Calculated properties

We ran DFT (LDA) on cubic perovskite lanthanum aluminum oxide (+2% biaxial (001) strain at constant perpendicular cell length) and found that its total energy per atom referenced to zero strain is 12.30 meV atom⁻¹ and its average in-plane stress (σ_xx + σ_yy)/2 (tensile > 0) is 9.516 GPa.
We ran DFT-r2SCAN on A-lanthanum(III) oxide (shear strain of +2.4% between the [0001] and [1-100] directions) and found that its total energy per atom referenced to zero strain is 1.920 meV atom⁻¹ and its shearing stress is 1.561 GPa.
We ran PET-MAD-S 1.6 (machine-learned potential) on Ba3O9Y4 (R3, No. 146) (+2.4% biaxial (0001) strain at constant perpendicular cell length) (remark: doubtful) and found that its total energy per atom referenced to zero strain is 14.98 meV atom⁻¹ and its average in-plane stress (σ_xx + σ_yy)/2 (tensile > 0) is 5.553 GPa.
When Cd2Zn3STe4 (R3m) (+4.5% shear strain between [1-100] and [11-20]) is calculated with DFT-r2SCAN, the total energy per atom referenced to zero strain is 3.305 meV atom⁻¹ and the shearing stress is 0.794 GPa.
When TlSe-type GaInSe2 (+2.4% equibiaxial strain in (001)) is calculated with DFT-r2SCAN, the total energy per atom referenced to zero strain is 5.108 meV atom⁻¹ and the average in-plane stress (σ_xx + σ_yy)/2 (tensile > 0) is 1.260 GPa.
We ran GFN1-xTB (tight binding) on CuPt7 (Fm-3m, No. 225) (+2% [111] uniaxial strain) and found that its total energy per atom referenced to zero strain is 0.595 meV atom⁻¹ and its uniaxial stress σ (positive in tension) is 0.643 GPa.
We ran PET-MAD-S 1.6 (machine-learned potential) on Ge3Zr5 (P63/mcm, No. 193) (+2% equibiaxial strain in (0001)) and found that its total energy per atom referenced to zero strain is 13.24 meV atom⁻¹ and its average in-plane stress (σ_xx + σ_yy)/2 (tensile > 0) is 5.174 GPa.
We ran DFT-PBEsol on Sr3Ca3HfO8 (C2/m) (-2% uniaxial strain along [001]) and found that its total energy per atom referenced to zero strain is 3.262 meV atom⁻¹ and its uniaxial stress σ (positive in tension) is -3.191 GPa.
We ran DFT-r2SCAN on hafnium(III) nitride (P-62m, No. 189) (+3% biaxial (0001) strain at constant perpendicular cell length) and found that its total energy per atom referenced to zero strain is 38.07 meV atom⁻¹ and its average in-plane stress (σ_xx + σ_yy)/2 (tensile > 0) is 15.28 GPa.
When Ni8Ti3Zr5 (I4/mmm, No. 139) (shear strain of +2.25% between the [100] and [001] directions) is calculated with EAM (force field), the total energy per atom referenced to zero strain is 1.995 meV atom⁻¹ and the shearing stress is 1.896 GPa.
We ran EAM (force field) on W (Fd-3m) (+1.5% biaxial strain in the (001) plane) and found that its total energy per atom referenced to zero strain is 18.94 meV atom⁻¹ and its average in-plane stress (σ_xx + σ_yy)/2 (tensile > 0) is 11.19 GPa.
We ran DFT-r2SCAN on pyrochlore scandium pyrosilicate (Fd-3m, No. 227) (shear strain of +2.25% between the [001] and [110] directions) and found that its total energy per atom referenced to zero strain is 2.142 meV atom⁻¹ and its shearing stress is 3.275 GPa.
When krypton (Fm-3m, No. 225) (+2% equibiaxial strain in (111)) is calculated with MACE-MPA-0+D3(BJ) (machine-learned potential), the total energy per atom referenced to zero strain is 0.417 meV atom⁻¹ and the average in-plane stress (σ_xx + σ_yy)/2 (tensile > 0) is 0.041 GPa.
When orthorhombic potassium metaaluminate (+0.8% equibiaxial strain in (001)) is calculated with DFT-PBEsol, the total energy per atom referenced to zero strain is 0.541 meV atom⁻¹ and the average in-plane stress (σ_xx + σ_yy)/2 (tensile > 0) is 0.756 GPa.
When Ag7Al (Fmmm) (+4.5% shear strain between [010] and [100]) is calculated with SevenNet-0 (machine-learned potential), the total energy per atom referenced to zero strain is 2.284 meV atom⁻¹ and the shearing stress is 0.959 GPa.
When Ag6Cu (C2/m) (+3.6% shear strain between [100] and [010]) is calculated with DFT-PBEsol, the total energy per atom referenced to zero strain is 3.472 meV atom⁻¹ and the shearing stress is 1.992 GPa.